{"formula": "Al5AsPSb3(11-20) surface", "sg": "R3m", "case": "t_film = 4.2 Å", "xc": "HSE12", "electron affinity [eV]": 3.4}
{"formula": "AsO3Sb", "sg": "P21/c", "case": "2D sheet, 1-layer", "xc": "HSE06+D3", "ionization potential [eV]": 6.7}
{"formula": "CoMoNi2", "sg": "Cmcm", "xc": "OFR2", "density of states within about 0.2 eV of the Fermi level [states/eV per atom]": 0.875}
{"formula": "CuPt2Si2Sr(10-10) surface", "sg": "P-3m1", "case": "t_film = 3.6 Å", "xc": "HSEsol", "theoretical band gap [eV]": 0.0}
{"formula": "CaPb4S5(010) surface", "sg": "Immm", "case": "t_film = 8.8 Å", "xc": "LAK", "ionization potential [eV]": 4.6}
{"formula": "Ge4Sn4SeSTe6", "sg": "I4mm", "xc": "r²SCAN", "hole mass (harmonic mean over directions) [m_e]": 0.098}
{"formula": "Ba2Ru2AsPF2", "sg": "Imma", "xc": "OFR2", "remark": "doubtful: it includes the strain energy of another functional's geometry", "energy of formation [eV per atom]": -2.0}
{"formula": "CHf2Tl", "sg": "P63/mmc", "case": "Ag-for-Tl substitution (Ag_Tl), on 1 of 8 sublattice sites", "xc": "r2SCAN+SOC", "density of states within about 0.4 eV of the Fermi level [states/eV per atom]": 0.345}
{"formula": "Ba3CaGe2O8", "sg": "P-3m1", "case": "Cl-for-O substitution (Cl_O) (2-fold site), on 1 of 16 sublattice sites", "xc": "SOGGA11", "net spin moment of the cell [μB]": 1, "largest spin moment on one atom [μB]": 0.261}
{"formula": "Cu4NaS4", "sg": "P-3m1", "case": "Cl-for-S substitution (Cl_S) (next to 3 Cu and 1 S), 6.25% Cl substitution", "xc": "r²SCAN", "density of states within about 0.4 eV of the Fermi level [states/eV per atom]": 0.362}
{"formula": "AlCu6(0001) surface", "sg": "R-3m", "case": "t_film = 14.3 Å", "xc": "BEEF-vdW", "remark": "doubtful", "work function [eV]": 5.0}
{"formula": "Cs2HgClBr3", "sg": "Immm", "case": "(100) surface, 10.9 Å film", "xc": "LDA", "ionization potential [eV]": 5.5}
{"formula": "normal spinel magnesium aluminate", "case": "In-for-Al substitution (In_Al), on 1 of 16 sublattice sites", "xc": "HSE", "remark": "doubtful: it includes the strain energy of another functional's geometry", "substitution energy [eV]": 4.8}
{"formula": "MgTiZn2(110) surface", "sg": "Fm-3m", "case": "t_film = 4.5 Å", "xc": "HSE", "remark": "doubtful: it includes the strain energy of another functional's geometry", "surface energy [J/m²]": 1.1}
{"formula": "Mg5Zr4(110) surface", "sg": "I4/mmm", "case": "t_film = 13.9 Å", "xc": "GGA-PBEsol", "density of states within about 0.2 eV of the Fermi level [states/eV per atom]": 1.217}
{"formula": "In2MnZr2S6", "sg": "C2/m", "case": "neutral Zr vacancy, 33-atom cell", "xc": "HSEsol", "remark": "not the ground state; doubtful: the moment doesn't fit the electron count, so bands are partly filled on this k-mesh", "theoretical widest gap near the Fermi level [eV]": 0.487, "theoretical gap between filled and empty levels [eV]": 0.000, "net spin moment of the cell [μB]": 11.25, "largest spin moment on one atom [μB]": 4.296}
{"formula": "BaGa3Mg(100) surface", "sg": "I-4m2", "case": "t_film = 6.8 Å", "xc": "HISS", "remark": "doubtful: it includes the strain energy of another functional's geometry", "surface energy [J/m²]": 0.9}
{"formula": "Ga2Rb2SSe3", "sg": "P1", "xc": "GGA-PBEsol", "hole mass (harmonic mean over directions) [m_e]": 1.199, "shear modulus (Hill average) [GPa]": 7.28, "Young's modulus (Hill average) [GPa]": 18.80, "highest zone-centre vibration of the computed cell [cm⁻¹]": 361.3, "Poisson's ratio (Hill average)": 0.291, "longitudinal speed of sound in a polycrystal [km/s]": 2.497}
{"formula": "LaAuZn2Ge", "sg": "I4mm", "case": "(100) surface, 6.3 Å film", "xc": "r2SCAN+SOC", "remark": "doubtful: the cell's symmetry or starting geometry may have kept it from a lower structure", "work function [eV]": 3.9}
{"formula": "LaRhGe2", "sg": "Cmcm", "case": "neutral La vacancy, 32-atom cell", "xc": "GGA-PBEsol", "density of states within about 0.4 eV of the Fermi level [states/eV per atom]": 0.552}
{"formula": "BPt2", "sg": "P63/mmc", "case": "S-for-B substitution (S_B), on 1 of 8 sublattice sites", "xc": "r²SCAN", "lattice constant a [Å]": 3.011, "lattice constant c [Å]": 10.13, "mean distance from the doped site to its 6 nearest neighbours [Å]": 2.321, "change in volume per atom [%]": 3.697}
{"formula": "two-layer pseudowollastonite (CaSiO3)", "sg": "C2/c", "case": "Au substituting for Si (site 2 of 2), 1 in 6", "xc": "r²SCAN", "substitution energy [eV]": 11.8}
{"formula": "BHf2Ru6", "sg": "Fm-3m", "case": "C-for-B substitution (C_B), on 1 of 4 sublattice sites", "xc": "optB86b-vdW", "density of states within about 0.4 eV of the Fermi level [states/eV per atom]": 1.103}
{"formula": "Ba2Zn2O2SeTe", "sg": "P3m1", "case": "(11-20) surface, 10.5 Å film", "xc": "HSE", "surface energy [J/m²]": 0.4}